Relaxed structures from a DFT study of an As vacancy near the interface of pseudomorphic In0.5Al0.5As on In0.5Ga0.5As(001)

They can include metastable forms and reference structures, such as a clean host or a free molecule. Learned potentials proposed many of the starting structures, and made any amorphous part.

A periodic cell (Al24As95Ga24In48, charge +3), relaxed in r2SCAN:
191
Lattice="11.8138 0 0 0 11.8138 0 0 0 35.1779" pbc="T T T"
As 4.303 1.449 0.719
As 10.211 1.45 0.719
As 1.601 4.424 0.722
As 7.51 4.431 0.721
As 4.306 7.358 0.718
As 10.21 7.357 0.72
As 1.603 10.336 0.721
As 7.509 10.335 0.721
Ga 2.955 2.94 2.187
Ga 8.863 2.944 2.186
In 0.001 5.896 2.2
In 5.909 5.898 2.201
Ga 2.956 8.849 2.186
Ga 8.861 8.85 2.187
In 0.002 11.804 2.201
In 5.908 11.803 2.201
As 1.595 1.476 3.645
As 7.502 1.477 3.643
As 4.311 4.416 3.643
As 10.218 4.416 3.645
As 1.595 7.383 3.643
As 7.502 7.384 3.644
As 4.312 10.322 3.644
As 10.219 10.323 3.643
In 0.002 2.95 5.117
In 5.909 2.95 5.115
Ga 2.955 5.903 5.098
Ga 8.862 5.904 5.099
In 0.002 8.857 5.115
In 5.909 8.857 5.116
Ga 2.955 11.81 5.099
Ga 8.862 11.811 5.098
As 4.311 1.47 6.564
As 10.218 1.47 6.564
As 1.595 4.438 6.564
As 7.501 4.438 6.564
As 4.311 7.376 6.564
As 10.219 7.377 6.564
As 1.595 10.345 6.564
As 7.502 10.345 6.564
In 0.002 0.004 8.03
In 5.909 0.004 8.029
Ga 2.955 2.958 8.014
Ga 8.862 2.957 8.013
In 0.003 5.911 8.029
In 5.909 5.911 8.03
Ga 2.956 8.865 8.013
Ga 8.862 8.864 8.014
As 1.595 1.492 9.486
As 7.502 1.49 9.484
As 4.311 4.433 9.486
As 10.218 4.432 9.484
As 1.595 7.398 9.483
As 7.502 7.397 9.486
As 4.312 10.339 9.484
As 10.218 10.339 9.485
Ga 2.956 0.012 10.929
Ga 8.862 0.011 10.929
In 0 2.965 10.944
In 5.909 2.964 10.942
Ga 2.956 5.921 10.928
Ga 8.863 5.917 10.929
In 0.003 8.871 10.942
In 5.909 8.872 10.943
As 4.314 1.486 12.407
As 10.218 1.486 12.408
As 7.502 4.448 12.405
As 1.592 4.455 12.403
As 4.312 7.395 12.408
As 10.22 7.393 12.407
As 1.595 10.357 12.404
As 7.501 10.357 12.406
Ga 2.954 2.977 13.835
Ga 8.858 2.968 13.846
Ga 2.958 8.884 13.845
Ga 8.863 8.879 13.844
In 0.001 0.014 13.857
In 5.911 0.018 13.861
In 0.003 5.928 13.862
In 5.914 5.926 13.856
As 1.595 1.51 15.315
As 7.504 1.5 15.336
As 4.314 4.446 15.321
As 10.215 4.445 15.326
As 1.595 7.421 15.329
As 7.503 7.413 15.327
As 4.314 10.354 15.334
As 10.216 10.353 15.33
Ga 2.96 0.045 16.748
Ga 2.969 5.944 16.745
Ga 8.859 0.015 16.772
In 5.896 2.968 16.775
In 11.803 2.963 16.767
Ga 8.863 5.934 16.756
In 5.918 8.889 16.783
In 11.81 8.889 16.782
As 1.608 4.456 18.219
As 7.501 4.454 18.243
As 1.598 10.401 18.239
As 4.308 1.494 18.272
As 10.212 1.498 18.268
As 4.31 7.41 18.259
As 10.209 7.406 18.258
As 7.51 10.363 18.271
In 0.02 5.92 19.647
In 5.913 0.023 19.718
In 11.809 0.021 19.713
Al 2.946 3.002 19.662
Al 8.829 2.965 19.685
In 5.93 5.943 19.688
Al 2.971 8.942 19.656
Al 8.863 8.882 19.709
As 1.565 7.48 21.119
As 1.656 1.523 21.218
As 7.509 1.5 21.208
As 4.322 4.413 21.2
As 10.192 4.495 21.152
As 7.512 7.408 21.2
As 4.308 10.36 21.202
As 10.212 10.354 21.202
Al 3.291 6.291 22.285
In 11.504 2.676 22.399
In 5.949 2.979 22.696
Al 8.831 5.918 22.658
In 0.01 8.919 22.672
In 5.919 8.891 22.655
Al 2.954 11.799 22.681
Al 8.83 11.799 22.657
As 4.332 1.465 24.133
As 10.192 7.419 24.097
As 10.182 1.415 24.211
As 7.538 4.443 24.153
As 4.327 7.374 24.17
As 1.613 10.35 24.152
As 7.5 10.339 24.151
Al 8.827 2.939 25.623
In 5.949 5.886 25.633
Al 2.957 8.879 25.599
Al 8.834 8.868 25.628
In 0.005 11.751 25.657
In 5.924 11.777 25.667
In 11.511 6.171 25.927
Al 3.284 2.568 26
As 7.509 1.471 27.104
As 10.19 4.336 27.146
As 4.326 4.428 27.105
As 1.656 7.366 27.083
As 7.511 7.381 27.099
As 4.309 10.292 27.103
As 10.209 10.294 27.105
As 1.556 1.403 27.182
In 5.93 2.916 28.644
Al 2.948 5.864 28.614
Al 8.833 5.89 28.594
In 5.914 8.838 28.615
In 11.812 8.839 28.62
Al 2.967 11.736 28.62
Al 8.862 11.791 28.573
In 0.014 2.939 28.69
As 4.304 1.429 30.045
As 4.307 7.343 30.035
As 10.21 7.338 30.037
As 7.513 10.335 30.035
As 10.204 1.428 30.051
As 1.61 4.432 30.08
As 7.505 4.428 30.061
As 1.6 10.301 30.066
Al 2.966 2.921 31.525
Al 8.862 2.927 31.52
Al 2.96 8.818 31.524
Al 8.86 8.843 31.503
In 5.899 5.891 31.562
In 11.804 5.897 31.57
In 5.916 11.787 31.552
In 11.81 11.785 31.559
As 1.604 1.466 32.973
As 7.509 1.471 32.977
As 4.305 4.391 32.981
As 10.207 4.393 32.977
As 1.603 7.376 32.987
As 7.513 7.384 32.968
As 4.305 10.299 32.97
As 10.206 10.296 32.975
Al 2.955 5.884 34.443
Al 8.859 5.892 34.436
Al 2.958 11.792 34.436
Al 8.862 11.795 34.437
In 0.003 2.933 34.471
In 5.912 2.935 34.477
In 0.001 8.846 34.478
In 5.911 8.844 34.471

A periodic cell (Al24As95Ga24In48, net moment 1 μB), relaxed in r2SCAN:
191
Lattice="11.8138 0 0 0 11.8138 0 0 0 35.1779" pbc="T T T"
As 4.287 1.442 0.679
As 10.196 1.446 0.683
As 1.578 4.408 0.675
As 7.49 4.419 0.684
As 4.291 7.353 0.682
As 10.193 7.351 0.679
As 1.584 10.324 0.684
As 7.489 10.323 0.678
Ga 2.938 2.933 2.145
Ga 8.848 2.939 2.149
Ga 2.943 8.844 2.149
Ga 8.847 8.844 2.146
In 5.896 5.894 2.162
In 11.802 5.889 2.155
In 5.896 11.798 2.158
In 11.803 11.8 2.161
As 1.582 1.471 3.626
As 7.488 1.472 3.623
As 4.298 4.411 3.62
As 10.208 4.414 3.623
As 1.581 7.377 3.621
As 7.489 7.38 3.625
As 4.301 10.32 3.623
As 10.207 10.319 3.622
In 5.9 2.951 5.101
In 11.808 2.951 5.102
Ga 2.946 5.901 5.083
Ga 8.854 5.903 5.086
In 5.901 8.858 5.103
In 11.808 8.857 5.101
Ga 2.947 11.809 5.086
Ga 8.854 11.81 5.084
As 4.306 1.47 6.564
As 10.213 1.47 6.562
As 1.588 4.439 6.564
As 7.494 4.439 6.564
As 4.305 7.376 6.561
As 10.213 7.377 6.564
As 1.587 10.345 6.564
As 7.495 10.346 6.564
In 0 0.011 8.044
In 5.907 0.009 8.043
Ga 2.952 2.962 8.026
Ga 8.861 2.961 8.025
In 0 5.915 8.043
In 5.906 5.917 8.043
Ga 2.953 8.867 8.024
Ga 8.859 8.868 8.025
As 1.593 1.499 9.507
As 7.501 1.496 9.503
As 4.31 4.436 9.504
As 10.22 4.434 9.506
As 1.593 7.404 9.503
As 7.499 7.405 9.505
As 4.312 10.341 9.504
As 10.217 10.343 9.503
Ga 2.959 0.019 10.965
Ga 8.865 0.02 10.967
In 0.008 2.977 10.992
In 5.913 2.974 10.98
Ga 2.957 5.928 10.966
Ga 8.865 5.926 10.965
In 0.005 8.881 10.981
In 5.913 8.882 10.987
As 4.321 1.492 12.442
As 10.224 1.492 12.447
As 7.505 4.461 12.441
As 4.316 7.4 12.446
As 10.224 7.402 12.442
As 1.598 10.369 12.441
As 7.506 10.371 12.449
As 1.6 4.471 12.453
In 0.01 0.026 13.925
In 5.92 0.036 13.93
Ga 2.971 2.987 13.902
Ga 8.869 2.986 13.905
In 0.006 5.948 13.933
In 5.917 5.935 13.922
Ga 2.96 8.893 13.904
Ga 8.874 8.892 13.908
As 1.604 1.528 15.37
As 7.516 1.524 15.391
As 4.336 4.447 15.391
As 10.225 4.456 15.384
As 1.598 7.444 15.393
As 7.513 7.422 15.378
As 4.317 10.367 15.382
As 10.233 10.359 15.393
Ga 8.886 0.048 16.85
Ga 2.967 0.061 16.831
Ga 2.958 5.938 16.824
Ga 8.873 5.948 16.847
In 5.926 8.903 16.847
In 0.013 2.99 16.86
In 5.944 2.998 16.892
In 0.02 8.917 16.9
As 4.318 1.519 18.331
As 10.233 1.527 18.338
As 1.605 4.482 18.314
As 4.316 7.412 18.291
As 10.239 7.398 18.332
As 7.52 10.388 18.308
As 1.59 10.47 18.339
As 7.563 4.467 18.364
Al 2.971 8.946 19.699
In 5.935 0.051 19.788
Al 2.926 2.983 19.78
In 11.764 5.855 19.826
In 5.927 5.957 19.77
Al 8.881 8.905 19.757
In 0.031 0.151 19.888
Al 8.969 3.024 19.869
As 1.546 7.507 21.139
As 7.532 1.536 21.246
As 7.54 7.415 21.223
As 4.327 10.351 21.211
As 10.225 10.389 21.229
As 4.309 4.441 21.257
As 1.595 1.666 21.396
As 10.402 4.336 21.455
Al 3.183 6.265 22.385
Al 2.961 0.023 22.648
Al 8.913 5.905 22.65
Al 8.923 0.084 22.7
In 5.965 8.918 22.684
In 11.787 8.916 22.732
In 5.939 2.977 22.753
In 0.488 3.239 23.395
As 4.337 1.425 24.132
As 10.206 7.38 24.139
As 7.561 10.382 24.149
As 10.303 1.558 24.151
As 7.551 4.455 24.164
As 4.34 7.415 24.16
As 1.604 10.382 24.151
In 0.097 5.684 25.279
Al 2.773 2.743 25.508
Al 8.883 2.929 25.622
In 5.873 5.83 25.62
Al 8.839 8.827 25.605
Al 2.908 8.857 25.593
In 5.914 11.778 25.644
In 11.742 11.778 25.64
As 4.153 4.327 26.933
As 1.55 7.263 26.924
As 10.261 4.436 27.011
As 1.546 1.381 27.138
As 7.497 1.472 27.079
As 7.468 7.351 27.057
As 4.29 10.288 27.072
As 10.171 10.273 27.091
In 5.816 2.926 28.481
In 11.773 2.937 28.54
Al 2.905 5.851 28.451
Al 8.861 5.87 28.483
In 11.8 8.743 28.472
Al 8.832 11.783 28.535
In 5.884 8.814 28.553
Al 2.935 11.737 28.557
As 7.467 4.398 29.935
As 4.276 1.431 29.996
As 10.188 1.434 29.998
As 1.584 4.409 29.984
As 4.261 7.306 29.959
As 10.188 7.328 29.986
As 1.565 10.244 29.974
As 7.482 10.312 30.003
Al 2.929 2.924 31.447
Al 8.817 2.923 31.427
In 5.888 5.866 31.443
Al 2.929 8.794 31.442
Al 8.845 8.826 31.446
In 11.799 11.758 31.448
In 11.794 5.868 31.467
In 5.885 11.786 31.478
As 1.578 1.444 32.913
As 7.487 1.461 32.929
As 4.289 4.392 32.921
As 10.176 4.387 32.912
As 1.578 7.351 32.935
As 7.483 7.357 32.913
As 4.275 10.286 32.913
As 10.193 10.296 32.925
In 5.888 2.931 34.408
In 11.789 2.921 34.389
Al 2.94 5.875 34.387
Al 8.839 5.881 34.377
In 5.889 8.833 34.397
In 11.798 8.835 34.407
Al 2.935 11.782 34.377
Al 8.845 11.79 34.383

A periodic cell (Al24As95Ga24In48, charge -4, net moment 1 μB), relaxed in r2SCAN:
191
Lattice="11.8138 0 0 0 11.8138 0 0 0 35.1779" pbc="T T T"
As 4.279 1.402 0.669
As 10.186 1.393 0.667
As 1.569 4.371 0.664
As 7.476 4.384 0.668
As 4.284 7.304 0.667
As 10.188 7.309 0.666
As 1.568 10.29 0.67
As 7.479 10.284 0.665
Ga 2.93 2.899 2.133
Ga 8.839 2.898 2.124
In 11.791 5.848 2.148
Ga 2.935 8.806 2.125
Ga 8.84 8.806 2.131
In 5.885 5.854 2.154
In 5.885 11.757 2.15
In 11.791 11.76 2.154
As 1.562 1.44 3.617
As 7.469 1.441 3.613
As 4.281 4.374 3.615
As 10.186 4.369 3.608
As 1.563 7.346 3.611
As 7.47 7.348 3.616
As 4.28 10.276 3.609
As 10.188 10.28 3.616
In 5.889 2.923 5.101
In 11.798 2.93 5.097
Ga 2.937 5.882 5.071
Ga 8.851 5.88 5.066
In 5.892 8.836 5.096
In 11.798 8.829 5.1
Ga 2.944 11.787 5.067
Ga 8.844 11.789 5.071
As 4.285 1.443 6.557
As 10.195 1.448 6.556
As 1.566 4.426 6.557
As 7.473 4.427 6.554
As 10.193 7.35 6.555
As 4.288 7.355 6.555
As 1.567 10.335 6.554
As 7.473 10.333 6.557
In 5.902 0.009 8.04
In 11.808 0.008 8.046
Ga 2.954 2.966 8.015
Ga 8.856 2.965 8.014
In 5.9 5.913 8.045
In 11.809 5.916 8.04
Ga 2.95 8.873 8.012
Ga 8.862 8.872 8.014
As 1.578 1.51 9.507
As 7.486 1.507 9.502
As 4.293 4.441 9.511
As 10.203 4.44 9.505
As 1.579 7.417 9.499
As 7.486 7.415 9.504
As 4.297 10.347 9.506
As 10.201 10.347 9.51
Ga 2.956 0.045 10.965
Ga 8.869 0.051 10.967
In 0 2.997 10.993
In 5.911 2.995 10.981
Ga 2.96 5.962 10.965
Ga 8.862 5.95 10.965
In 0.006 8.904 10.983
In 5.909 8.9 10.99
As 4.308 1.521 12.449
As 1.58 4.506 12.449
As 10.215 7.427 12.449
As 7.493 10.401 12.449
As 10.209 1.524 12.463
As 7.492 4.488 12.45
As 4.303 7.433 12.462
As 1.586 10.396 12.451
In 0.008 0.07 13.932
In 5.912 0.068 13.938
Ga 2.959 3.034 13.895
Ga 8.867 3.031 13.919
In -0.001 5.982 13.948
In 5.91 5.972 13.93
Ga 2.964 8.942 13.92
Ga 8.87 8.931 13.904
As 1.592 1.581 15.374
As 7.494 1.566 15.399
As 4.309 4.49 15.39
As 10.205 4.501 15.409
As 1.593 7.478 15.402
As 7.503 7.465 15.38
As 4.302 10.419 15.409
As 10.22 10.4 15.39
Ga 2.957 0.131 16.854
Ga 8.873 0.086 16.85
In 0.009 3.045 16.877
In 5.904 3.04 16.894
Ga 2.953 5.981 16.854
Ga 8.847 5.995 16.871
In 5.914 8.938 16.858
In 0.013 8.965 16.895
As 10.222 1.558 18.33
As 1.602 4.517 18.349
As 4.315 7.452 18.315
As 10.229 7.451 18.328
As 7.499 10.431 18.317
As 1.584 10.511 18.335
As 4.287 1.589 18.376
As 7.478 4.529 18.367
Al 2.954 8.982 19.712
In 5.9 0.09 19.803
Al 8.875 3.041 19.796
In 11.792 5.96 19.838
Al 8.859 8.934 19.754
In 0.021 0.178 19.886
Al 2.918 3.05 19.877
In 5.833 5.963 19.871
As 7.525 7.446 21.221
As 1.591 7.555 21.16
As 4.309 10.387 21.231
As 10.193 10.424 21.21
As 7.497 1.57 21.253
As 10.265 4.412 21.3
As 1.546 1.676 21.43
As 4.174 4.561 21.395
Al 2.92 0.031 22.686
Al 8.849 0.047 22.697
In 5.887 3.054 22.725
Al 8.906 5.951 22.662
In 5.962 8.94 22.696
In 11.758 8.923 22.684
Al 2.807 6.182 22.83
In 0.064 3.221 23.171
As 4.367 1.424 24.114
As 10.178 1.455 24.172
As 7.568 4.45 24.156
As 10.368 7.261 24.155
As 4.396 7.484 24.163
As 1.616 10.332 24.16
As 7.617 10.305 24.168
In 0.748 5.643 24.643
In 5.943 5.912 25.583
Al 8.964 8.748 25.59
Al 2.962 8.826 25.648
In 5.965 11.762 25.617
In 11.774 11.769 25.596
Al 8.929 2.972 25.675
Al 3.551 2.274 26.252
As 10.395 4.565 26.85
As 1.559 7.182 26.874
As 7.541 1.454 27.081
As 4.311 4.458 27.055
As 7.55 7.342 27.078
As 4.322 10.308 27.083
As 10.229 10.253 27.088
As 1.491 1.386 27.173
Al 8.94 5.782 28.43
In 0.03 8.674 28.43
In 5.867 2.884 28.508
In 11.697 3.017 28.475
Al 2.909 5.893 28.483
In 5.91 8.797 28.52
Al 2.945 11.762 28.536
Al 8.87 11.761 28.518
As 7.529 4.362 29.949
As 1.596 10.204 29.95
As 4.285 1.416 30.021
As 10.217 1.421 29.985
As 1.591 4.38 29.969
As 4.299 7.311 29.983
As 10.202 7.293 29.965
As 7.503 10.291 29.99
Al 2.925 2.9 31.442
Al 8.845 2.884 31.43
In 5.918 5.822 31.421
In 11.804 5.842 31.444
Al 2.943 8.778 31.441
Al 8.858 8.786 31.415
In 0.005 11.716 31.405
In 5.894 11.753 31.469
As 1.575 1.407 32.902
As 7.494 1.427 32.927
As 4.289 4.365 32.905
As 10.193 4.356 32.911
As 1.584 7.321 32.926
As 7.495 7.326 32.902
As 4.282 10.26 32.918
As 10.196 10.264 32.895
In 5.877 2.893 34.391
In 11.785 2.875 34.382
Al 2.937 5.837 34.369
Al 8.839 5.842 34.362
In 5.887 8.787 34.385
In 11.789 8.8 34.385
Al 8.845 11.742 34.361
Al 2.928 11.75 34.366

A periodic cell (Al24As95Ga24In48, charge -4, net moment 1 μB), relaxed in r2SCAN:
191
Lattice="11.8138 0 0 0 11.8138 0 0 0 35.1779" pbc="T T T"
As 4.292 1.396 0.673
As 10.207 1.392 0.67
As 1.595 4.367 0.673
As 7.492 4.381 0.675
As 4.301 7.298 0.671
As 10.202 7.299 0.678
As 1.582 10.286 0.675
As 7.492 10.283 0.675
Ga 2.949 2.893 2.141
Ga 8.857 2.895 2.13
Ga 2.949 8.802 2.13
Ga 8.854 8.802 2.137
In 5.9 5.849 2.161
In 11.809 5.841 2.154
In 5.897 11.754 2.156
In 11.805 11.755 2.161
As 1.574 1.437 3.622
As 7.482 1.439 3.614
As 4.295 4.369 3.619
As 10.201 4.367 3.616
As 1.576 7.344 3.614
As 7.482 7.346 3.621
As 4.292 10.275 3.616
As 10.199 10.276 3.619
In 5.904 2.921 5.102
In 11.809 2.923 5.104
Ga 2.95 5.879 5.072
Ga 8.861 5.879 5.071
In 5.902 8.831 5.103
In 11.81 8.828 5.099
Ga 2.952 11.785 5.073
Ga 8.856 11.786 5.072
As 4.296 1.445 6.558
As 10.201 1.444 6.557
As 1.576 4.426 6.557
As 7.485 4.425 6.554
As 4.295 7.352 6.556
As 10.203 7.352 6.557
As 1.575 10.332 6.555
As 7.482 10.333 6.557
In 0.001 0.004 8.042
In 5.906 0.003 8.042
Ga 2.958 2.963 8.014
Ga 8.863 2.962 8.014
In 0 5.911 8.041
In 5.908 5.91 8.04
Ga 2.957 8.869 8.013
Ga 8.865 8.87 8.014
As 1.582 1.508 9.501
As 7.488 1.506 9.5
As 4.3 4.438 9.505
As 10.204 4.439 9.503
As 1.581 7.414 9.498
As 7.49 7.413 9.499
As 4.297 10.345 9.504
As 10.206 10.345 9.506
Ga 2.958 0.043 10.964
Ga 8.864 0.044 10.961
In 0 2.992 10.982
In 5.909 2.988 10.984
Ga 8.864 5.95 10.964
Ga 2.958 5.953 10.958
In 0.003 8.896 10.984
In 5.908 8.895 10.982
As 10.208 1.519 12.449
As 1.581 4.496 12.439
As 7.489 4.486 12.445
As 4.299 7.426 12.449
As 1.582 10.395 12.446
As 7.49 10.396 12.44
As 4.302 1.518 12.451
As 10.21 7.425 12.451
In 5.907 0.059 13.928
In 11.81 0.062 13.928
Ga 2.948 3.026 13.897
Ga 8.859 3.019 13.906
In 0.005 5.976 13.933
In 5.901 5.964 13.924
Ga 2.953 8.929 13.907
Ga 8.862 8.932 13.903
As 1.58 1.566 15.374
As 7.489 1.556 15.385
As 4.287 4.495 15.382
As 10.214 4.489 15.381
As 1.577 7.483 15.394
As 7.487 7.466 15.369
As 4.297 10.401 15.388
As 10.205 10.403 15.389
Ga 2.941 0.092 16.837
Ga 2.947 6 16.845
Ga 8.857 5.992 16.823
Ga 8.855 0.082 16.854
In 5.884 3.03 16.86
In 11.799 3.022 16.876
In 5.894 8.929 16.864
In 0.003 8.974 16.894
As 4.288 1.543 18.329
As 10.204 1.538 18.346
As 1.586 4.516 18.32
As 7.49 4.522 18.286
As 4.29 7.46 18.335
As 10.198 7.463 18.302
As 7.483 10.424 18.323
As 1.583 10.491 18.348
In 5.878 0.071 19.819
Al 2.903 3.002 19.791
Al 8.816 3.031 19.762
In 11.75 5.948 19.784
In 5.9 5.98 19.802
Al 8.849 8.941 19.777
Al 2.926 8.962 19.788
In 0.006 0.146 19.902
As 4.31 4.432 21.229
As 10.129 4.492 21.219
As 7.497 7.477 21.247
As 1.469 7.553 21.179
As 7.478 1.556 21.265
As 4.244 10.447 21.285
As 10.195 10.395 21.26
As 1.515 1.715 21.393
Al 3.499 6.578 22.068
Al 2.882 0.132 22.74
Al 8.854 0.067 22.71
Al 8.893 6.031 22.717
In 5.866 8.925 22.713
In 5.869 2.99 22.785
In 11.673 8.857 22.823
In 0.028 3.431 22.952
As 10.263 1.528 24.106
As 7.559 4.446 24.154
As 4.33 7.387 24.215
As 1.59 10.351 24.158
As 7.498 10.389 24.162
As 4.177 1.609 24.27
As 10.342 7.2 24.32
In 0.786 4.856 25.365
Al 8.903 8.798 25.52
In 5.844 0.03 25.617
In 11.789 0.011 25.611
Al 8.91 2.918 25.614
In 5.943 5.858 25.636
Al 2.902 8.816 25.624
Al 2.83 3.054 25.89
As 10.368 4.401 26.947
As 1.559 7.139 26.864
As 10.217 10.269 27.046
As 7.535 1.428 27.072
As 7.556 7.358 27.061
As 4.305 10.27 27.074
As 1.592 1.357 27.198
As 4.421 4.392 27.193
Al 8.972 5.842 28.43
In 0.033 8.685 28.374
Al 2.963 5.894 28.49
In 5.923 8.791 28.52
Al 8.871 11.732 28.51
In 5.995 2.876 28.601
In 11.764 2.883 28.557
Al 2.959 11.686 28.578
As 4.318 1.394 30.006
As 10.198 1.372 30.024
As 1.615 4.378 29.971
As 7.613 4.398 29.985
As 4.317 7.32 30.002
As 10.245 7.313 29.966
As 1.583 10.173 29.967
As 7.511 10.278 29.998
Al 2.952 2.89 31.428
In 0.014 5.833 31.447
In 5.938 5.828 31.431
Al 8.874 8.781 31.421
In 0.012 11.692 31.435
Al 8.881 2.882 31.465
Al 2.953 8.77 31.46
In 5.911 11.742 31.48
As 1.599 1.4 32.896
As 7.508 1.422 32.937
As 4.314 4.351 32.902
As 10.227 4.355 32.931
As 1.6 7.31 32.939
As 7.517 7.322 32.912
As 10.206 10.244 32.92
As 4.296 10.253 32.928
In 0.006 2.869 34.392
In 5.894 2.887 34.403
Al 2.959 5.825 34.372
Al 8.859 5.836 34.373
In 5.906 8.783 34.394
In 11.806 8.784 34.404
Al 2.944 11.745 34.371
Al 8.859 11.738 34.374

A periodic cell (Al24As95Ga24In48, charge -3), relaxed in r2SCAN:
191
Lattice="11.8138 0 0 0 11.8138 0 0 0 35.1779" pbc="T T T"
As 4.3 1.425 0.656
As 10.207 1.433 0.669
As 1.587 4.396 0.652
As 7.498 4.407 0.669
As 4.303 7.342 0.67
As 10.208 7.336 0.655
As 1.591 10.312 0.668
As 7.497 10.315 0.654
Ga 2.951 2.924 2.119
Ga 8.856 2.928 2.135
In 0 5.878 2.132
Ga 2.95 8.834 2.136
Ga 8.859 8.835 2.118
In 5.906 11.787 2.137
In 5.905 5.881 2.154
In 11.811 11.787 2.151
As 1.59 1.47 3.609
As 7.49 1.462 3.615
As 4.301 4.397 3.61
As 10.215 4.407 3.612
As 1.583 7.367 3.613
As 7.498 7.378 3.61
As 4.308 10.313 3.613
As 10.209 10.306 3.61
In 5.907 2.948 5.097
In 11.811 2.939 5.097
Ga 2.957 5.896 5.075
Ga 8.854 5.897 5.072
In 5.904 8.845 5.097
In 0 8.854 5.095
Ga 2.947 11.805 5.073
Ga 8.864 11.804 5.076
As 4.307 1.463 6.557
As 10.212 1.464 6.56
As 1.586 4.436 6.559
As 7.495 4.441 6.558
As 4.305 7.369 6.559
As 10.214 7.37 6.555
As 1.586 10.349 6.556
As 7.492 10.344 6.559
In -0.001 0.008 8.044
Ga 2.95 2.957 8.027
Ga 8.861 2.965 8.026
In 5.905 5.912 8.043
Ga 2.954 8.873 8.022
Ga 8.858 8.864 8.025
In 5.905 0.006 8.053
In 11.812 5.913 8.053
As 1.584 1.5 9.515
As 7.499 1.501 9.507
As 4.305 4.434 9.507
As 10.212 4.436 9.518
As 1.592 7.412 9.504
As 7.491 7.406 9.512
As 4.305 10.342 9.518
As 10.212 10.34 9.504
Ga 2.96 0.03 10.983
Ga 8.853 0.017 10.977
In 0.003 2.984 11.01
In 5.905 2.971 10.994
Ga 2.941 5.928 10.974
Ga 8.864 5.937 10.983
In 5.91 8.888 11.007
In 11.812 8.88 10.993
As 4.311 1.502 12.466
As 10.212 1.492 12.453
As 1.586 4.482 12.471
As 7.494 4.469 12.451
As 4.304 7.401 12.454
As 10.216 7.41 12.464
As 1.587 10.377 12.451
As 7.495 10.378 12.471
Ga 2.956 2.999 13.928
Ga 8.858 2.988 13.925
In 5.9 5.937 13.948
Ga 2.947 8.896 13.926
Ga 8.861 8.899 13.936
In 5.903 0.036 13.96
In 11.812 0.034 13.951
In 11.8 5.948 13.964
As 1.588 1.543 15.391
As 7.493 1.535 15.411
As 4.314 4.453 15.416
As 10.199 4.458 15.411
As 1.582 7.444 15.415
As 7.498 7.427 15.398
As 4.295 10.372 15.408
As 10.219 10.367 15.416
Ga 2.939 0.071 16.871
Ga 8.873 0.063 16.876
In 0.002 3.008 16.896
In 5.924 3.011 16.931
Ga 2.939 5.941 16.871
Ga 8.829 5.943 16.895
In 0.005 8.92 16.934
In 5.899 8.894 16.88
As 4.299 7.408 18.331
As 10.222 7.392 18.346
As 7.494 10.398 18.316
As 4.292 1.539 18.365
As 10.21 1.548 18.358
As 1.585 4.493 18.363
As 7.492 4.494 18.42
As 1.575 10.468 18.368
Al 2.94 8.927 19.742
In 5.911 0.059 19.818
Al 8.849 8.896 19.761
In 0.007 0.157 19.904
Al 2.926 3.014 19.866
Al 8.932 3.055 19.888
In 5.814 5.925 19.898
In 11.75 5.886 19.901
As 7.523 7.402 21.228
As 1.565 7.505 21.187
As 4.326 10.33 21.224
As 10.177 10.404 21.212
As 7.498 1.557 21.266
As 1.584 1.632 21.416
As 4.151 4.518 21.418
As 10.391 4.303 21.469
Al 8.878 0.067 22.709
Al 8.92 5.893 22.651
In 5.956 8.889 22.711
In 11.757 8.928 22.688
Al 2.967 11.811 22.668
In 5.866 3.005 22.751
Al 2.726 6.103 22.869
In 0.531 3.088 23.518
As 10.253 7.347 24.132
As 4.361 1.383 24.155
As 10.261 1.495 24.154
As 7.537 4.447 24.159
As 4.344 7.444 24.163
As 1.603 10.35 24.159
As 7.579 10.341 24.152
In 0.537 5.778 24.799
Al 2.727 2.732 25.438
Al 8.943 2.974 25.619
In 5.855 5.848 25.599
Al 8.881 8.785 25.585
Al 2.963 8.862 25.626
In 5.969 11.773 25.637
In 11.752 11.757 25.64
As 10.428 4.545 26.831
As 4.156 4.299 26.906
As 1.575 7.248 26.898
As 7.5 7.319 27.048
As 1.571 1.354 27.143
As 7.542 1.487 27.07
As 10.184 10.243 27.095
As 4.332 10.313 27.093
In 5.831 2.928 28.442
In 11.763 2.969 28.43
Al 2.924 5.834 28.412
Al 8.95 5.813 28.394
In 0.012 8.703 28.439
In 5.917 8.793 28.523
Al 8.855 11.777 28.515
Al 2.946 11.732 28.561
As 7.515 4.381 29.893
As 4.288 7.286 29.938
As 4.296 1.434 29.99
As 10.224 1.442 29.958
As 1.595 4.384 29.952
As 10.2 7.303 29.965
As 1.584 10.212 29.962
As 7.504 10.299 29.99
Al 2.941 2.921 31.423
Al 8.841 2.908 31.388
In 0.002 5.849 31.427
In 5.931 5.845 31.394
Al 2.953 8.769 31.417
Al 8.869 8.808 31.417
In 0.007 11.753 31.4
In 5.902 11.775 31.45
As 1.594 1.431 32.894
As 7.507 1.452 32.905
As 4.312 4.389 32.898
As 10.193 4.373 32.889
As 1.596 7.33 32.915
As 7.504 7.343 32.895
As 4.291 10.271 32.892
As 10.212 10.293 32.899
In 5.901 2.916 34.379
In 11.8 2.907 34.362
Al 2.957 5.862 34.365
Al 8.858 5.863 34.352
In 5.904 8.819 34.37
In 11.812 8.821 34.374
Al 2.949 11.766 34.352
Al 8.858 11.779 34.356
